DFT results

| formula | case | method | remark | energy cost of removal at the easiest site found, with any ligands abstracted from the surface [eV] |
|---|---|---|---|---|
| surface-hydroxylated hexagonal La2O3(0001) with a rearranged, OH-bearing structure, after adsorption of 6.7 × 10¹⁴ HF molecules/cm² | removal of one surface atom as LaF3(g), 1.20 nm² cell | rev-vdW-DF2//r²SCAN+rVV10 | not checked against measurements; a rebuilt layer, which a real surface needn't reach; an upper bound | 4.73 |